compound, space group, system, method, remark, computed energy band gap [eV]
MgZn7S8, No. 121, -, DFT-HSE06, -, 3.5
InAl2N2As, No. 156, lattice fixed to that of InAl2N2P, revTPSS, -, 0.0
ZrTeClI, R3m, -, HSE06+D3(BJ), -, 1.0
GeSi6C3, No. 160, -, r²SCAN+rVV10, -, 0.0
wolframite-type InVO4, No. 13, +2.4% biaxial strain parallel to (001), r²SCAN0, -, 4.0
Cd6Zn2Se5Te3, No. 156, -, N12, doubtful: the gap is so narrow that the bands may be crossed or inverted, 0.0
SnGe5N8, F-43m, on the lattice of SnSi5N8, DFT-HSE06, -, 4.1
CH7N7O4, No. 7, +1.5% biaxial strain parallel to (001), HSE06+D3, -, 3.9
CuZrP2, P4/nmm, at 6 GPa, DFT-HSE06, -, 0.0
Na2ZnBr4, No. 65, +2% biaxial strain parallel to (001), DFT-HSE06, -, 4.4
BiMnF6, No. 148, -, DFT-r2SCAN, doubtful, 0.0
Al2TaN3O, No. 71, -, DFT-PBEsol, -, 0.0
Rb3NbSe3Te, No. 36, "40% unlike-species pairs, Cm ordering", DD-RSH-CAM, -, 3.2
Nb2MoO8, No. 12, lattice fixed to that of V2MoO8, DFT-HSE06, -, 0.8
Ti2WP2, No. 127, -, DFT-r2SCAN, -, 0.0
C4H6O2, P21/c, at 1.5 GPa, evGW0@r²SCAN, -, 9.0
Cu2CoCrO4, No. 164, ↑↑↓ spin order, DFT-r2SCAN, -, 1.1
Na2ScAsSe2S2, No. 10, lattice fixed to that of Na2ScSbSe2S2, DFT-PBEsol, -, 1.1
CaCuZn2Se4, No. 121, "+2.4% [110] uniaxial strain, lateral dimensions fixed", vdW-DF-C09, -, 0.0
NbWPd8, No. 83, -, PBEsol+DMFT, -, 0.0
NiAu2Cu5, No. 47, -, MS2, -, 0.0
Hg4ZnS4Se, No. 160, -, TASK, -, 0.6
Ba2GeSe4, No. 11, -, MS1, -, 2.0
GaSCl, No. 38, -0.75% biaxial strain parallel to (001), HSE06+D3, -, 3.9
SrPtIn, No. 62, -, DFT-HSE06, -, 0.0
ScCu7O12, Im-3, -, DFT-PBEsol, -, 0.0
Y2Se3, P-3m1, +1.5% shear strain between [1-100] and [0001], DFT-HSE06, -, 1.8
BaAlGeH, No. 156, uniaxially strained by +0.5% along [0001], HSE06@PBE, -, 1.2
Y3Ru2Au, P4/mmm, -, HSEsol, -, 0.0
SbOBr, No. 129, "+4.5% biaxial strain parallel to (001), zero out-of-plane strain", r²SCAN+D3(BJ), -, 1.5
LiScPb2O6, No. 146, -, evGW@r²SCAN, -, 2.4
double perovskite Ca2LaNbO6, -, uniaxially strained by +0.5% along [001], DFT-HSE06, -, 4.8